DFT results

At the MGGAC level, PbHgSn₂SeS₃ [Cm] (remark: doubtful: the gap is so narrow that the bands may be inverted) shows an electron band mass of 0.21 m₀. According to PBEsol, AuAlGeSe₄ [I-4] (same cell size and shape as AuAlSiSe₄) has an electron band mass of 0.11 m₀. According to PBEsol, YScSe₂O₆F₂ [Pm] (+1.6% biaxial strain in (010), no Poisson relaxation) (remark: doubtful) has an electron band mass of 2.43 m₀. At the r2SCAN+rVV10 level, Mg₂AgAlTe₄ [I-42m] (ε_biax = -0.5% in the (100) plane) shows an electron band mass of 0.17 m₀. According to WC, NaLiZnS₂ [P3m1] (ε_biax = -0.75% in the (0001) plane) has an electron band mass of 0.20 m₀. At the LDA level, TlHBr2 [I4/mcm] shows an electron band mass of 0.30 m₀. At the HSE06+D3 level, C₄Br₄S₃ [P-1] (ε_biax = -1.5% in the (010) plane) (remark: doubtful) shows an electron band mass of 1.72 m₀. At the LDA level, lanthanum yttrium oxide (LaYO₃) [P-6m2] (+1.6% biaxial strain in (0001), no Poisson relaxation) shows an electron band mass of 0.52 m₀. At the rSCAN level, TiSi2O6 [C2] (+3.6% uniaxial strain along [010], other dimensions held) (remark: doubtful) shows an electron band mass of 5.29 m₀. At the PBEsol level, tetragonal perovskite potassium niobate (ε_biax = -1% in the (110) plane) shows an electron band mass of 0.39 m₀. At the r2SCAN+D3(BJ)-ATM level, C₁₆H₁₄IN₃S₂ [P1] (external pressure of 6 GPa) shows an electron band mass of 2.14 m₀. At the r2SCAN level, C₆H₈O₄ [P1] (external pressure of 4 GPa) (remark: doubtful: the cell's symmetry or starting geometry may have kept it from a lower structure) shows an electron band mass of 2.36 m₀. According to HSE06, AgGaS2 [R-3m] (+1.5% shear strain between [11-20] and [1-100]) (remark: doubtful) has an electron band mass of 0.33 m₀. According to LDA, C₅H₇Cl₂N₅ [Pnma] has an electron band mass of 2.23 m₀. According to r2SCAN, distrontium iridium tetroxide (Sr₂IrO₄) [P4/mmm] (remark: doubtful) has an electron band mass of 6.28 m₀. At the TASK level, alpha-boron (under uniaxial strain of +1.6% in the [11-20] direction, other dimensions fixed) shows an electron band mass of 0.53 m₀. Experiment gives unstrained B (β-rhombohedral, R-3m) an electron mass of 4.5 m_e. According to r2SCAN, Pb₂Cd₂SnSe₅ [R-3m] (R-3m ordered phase, 25% dissimilar pairs) has an electron band mass of 0.19 m₀. According to r2SCAN, Ca₄SbBr₅ [C2/m] (+1.5% [010] uniaxial strain) has an electron band mass of 0.50 m₀. At the HSE06 level, β-Li3N [P63/mmc] (+4.5% shear strain between [11-20] and [1-100]) shows an electron band mass of 0.35 m₀. At the rMGGAC level, B2SbAs [P-4m2] shows an electron band mass of 0.34 m₀. According to r2SCAN, Ga4AlP5 [I-4m2] (remark: doubtful) has an electron band mass of 0.34 m₀. At the PBEsol level, KAg₂PCl₆ [R3] (+3% biaxial strain in (0001), no Poisson relaxation) shows an electron band mass of 1.39 m₀. According to GLLB-SC, InGa5Al2As8 [C2] has an electron band mass of 0.07 m₀. At the rVV10 level, C₆Br₄S₄ [P2₁/c] shows an electron band mass of 1.63 m₀. According to PBEsol, CaMg₂BN₃ [I4/mmm] has an electron band mass of 0.27 m₀. According to EV93, Mg₂MnCdSeTe₃ [Pm] (same cell size and shape as Mg₂CdHgSeTe₃) has an electron band mass of 2.42 m₀. According to r2SCAN, Cd₂Zn₅S₄Se₃ [R3m] has an electron band mass of 0.15 m₀. At the r2SCAN level, Cu₂MnHfS₄ [I-42m] shows an electron band mass of 1.00 m₀. At the r2SCAN level, indium disilicate (In₂Si₂O₇) [C2/m] (+1.6% [001] uniaxial strain) shows an electron band mass of 0.38 m₀. According to HSE06+D3, C₈H₈N₂S₂ [C2/c] (external pressure of 3 GPa) has an electron band mass of 1.06 m₀. At the AK13 level, YbIn₂O₄ [C2/m] shows an electron band mass of 0.38 m₀. At the r2SCAN+D3(BJ) level, fluorobenzoic acid (C₇H₅FO₂) [P2₁] shows an electron band mass of 3.31 m₀.